{"compound": "Nb3P4Ta", "space_group": "P1, #1", "system": "P1 site ordering, fraction of unlike pairs = 50%", "method": "HSEsol", "remark": "doubtful: it includes the strain energy of another functional's geometry", "energy relative to the Cm ordering [meV per atom]": 0.256}
{"compound": "AlGaInSb3", "space_group": "P1, #1", "system": "ordered, space group Imm2", "method": "DFT (PBEsol)", "energy relative to the Cm ordering [meV per atom]": 0.154}
{"compound": "Al2AsP", "space_group": "Pm, #6", "method": "rSCAN", "remark": "doubtful: it includes the strain energy of another functional's geometry", "energy relative to the Cm ordering [meV per atom]": 2.193}
{"compound": "CrMoN2", "space_group": "P-3m1, #164", "system": "P-3m1 site ordering, fraction of unlike pairs = 62%", "method": "DFT (PBE)", "remark": "doubtful: it includes the strain energy of another functional's geometry", "energy relative to the Cm ordering [meV per atom]": 4.108}
{"compound": "SnGeSb2Te5", "space_group": "P1", "system": "P1 order with 44% unlike pairs", "method": "SevenNet-l3i5 (machine-learned potential)", "energy relative to the Cm ordering [meV per atom]": 0.019}
{"compound": "MgO2Zn", "space_group": "Pmn2_1, #31", "method": "DFT (PBE)", "energy relative to the Cm ordering [meV per atom]": 1.187}
{"compound": "PbSiGe2", "space_group": "Pm", "system": "P1 order with 67% unlike pairs", "method": "DFT (PBEsol)", "remark": "doubtful: it includes the strain energy of another functional's geometry", "energy relative to the Cm ordering [meV per atom]": 25.87}
{"compound": "Pt2SeTe3", "space_group": "C2/m, #12", "method": "r2SCAN meta-GGA", "remark": "doubtful: it includes the strain energy of another functional's geometry", "energy relative to the Cm ordering [meV per atom]": -3.333}
{"compound": "YScN2", "space_group": "C2/m", "method": "DFT (PBE)", "energy relative to the Cm ordering [meV per atom]": -3.477}
{"compound": "CNTi2", "space_group": "C2/m, #12", "method": "rSCAN", "remark": "doubtful: it includes the strain energy of another functional's geometry", "energy relative to the Cm ordering [meV per atom]": 3.345}
{"compound": "Ge2Sb2Te5", "space_group": "P1, #1", "system": "P1 site ordering, fraction of unlike pairs = 50%", "method": "PET-OMAD-S (machine-learned potential)", "energy relative to the Cm ordering [meV per atom]": -2.551}
{"compound": "AsGa3P2", "space_group": "Cm, #8", "system": "ordered, space group Imm2", "method": "r2SCAN meta-GGA", "remark": "doubtful: it includes the strain energy of another functional's geometry", "energy relative to the Cm ordering [meV per atom]": -1.699}
{"compound": "AlGa2InSb4", "space_group": "P1, #1", "system": "P1 site ordering, fraction of unlike pairs = 67%", "method": "r2SCAN meta-GGA", "energy relative to the Cm ordering [meV per atom]": -0.322}
{"compound": "Mg2BrCl3", "space_group": "Pm", "method": "MACE-MPA-0+D3(BJ) (machine-learned potential)", "energy relative to the Cm ordering [meV per atom]": -0.285}
{"compound": "Cd2SSe", "space_group": "Pmn2_1, #31", "method": "Stillinger-Weber (force field)", "energy relative to the Cm ordering [meV per atom]": -0.059}
{"compound": "In5NP3As", "space_group": "Cc", "system": "Cc order with 47% unlike pairs", "method": "DFT (PBE)", "energy relative to the Cm ordering [meV per atom]": -0.027}
{"compound": "YInN2", "space_group": "C2/m", "system": "C2/m order", "method": "r2SCAN meta-GGA", "remark": "doubtful: it includes the strain energy of another functional's geometry", "energy relative to the Cm ordering [meV per atom]": 16.50}
{"compound": "Cd3S3SeZn", "space_group": "P1, #1", "system": "P1 site ordering, fraction of unlike pairs = 42%", "method": "DFT (PBEsol)", "energy relative to the Cm ordering [meV per atom]": -6.379}
{"compound": "CdMgO4Zn2", "space_group": "P1, #1", "system": "P1 site ordering, fraction of unlike pairs = 73%", "method": "SCAN", "remark": "doubtful: it includes the strain energy of another functional's geometry", "energy relative to the Cm ordering [meV per atom]": -11.20}
{"compound": "GeO7Sc2Si", "space_group": "C2/m, #12", "system": "C2/m site ordering, fraction of unlike pairs = 100%", "method": "DFT-LDA", "remark": "doubtful: it includes the strain energy of another functional's geometry", "energy relative to the Cm ordering [meV per atom]": 1.266}
{"compound": "AlAsIn3P3", "space_group": "P1, #1", "method": "PET-OMAD-S (machine-learned potential)", "energy relative to the Cm ordering [meV per atom]": 0.753}
{"compound": "MoN2W", "space_group": "P-3m1, #164", "method": "r2SCAN meta-GGA", "remark": "doubtful: it includes the strain energy of another functional's geometry", "energy relative to the Cm ordering [meV per atom]": 17.19}
{"compound": "AgAuNb2Sc2", "space_group": "P-1, #2", "system": "ordered, space group C2/m", "method": "optB86b-vdW", "remark": "doubtful: it includes the strain energy of another functional's geometry", "energy relative to the Cm ordering [meV per atom]": 1.416}
{"compound": "AlGaIn2N4", "space_group": "P1, #1", "system": "P1 site ordering, fraction of unlike pairs = 56%", "method": "GFN1-xTB (tight binding)", "energy relative to the Cm ordering [meV per atom]": 0.121}